Computed values

Formula  Symmetry  Functional  Remark  Energy of formation [eV per atom]
orthorhombic TiCo2NiSi2  Pmn21  DFT-LDA  doubtful: it includes the strain energy of another functional's geometry  -0.70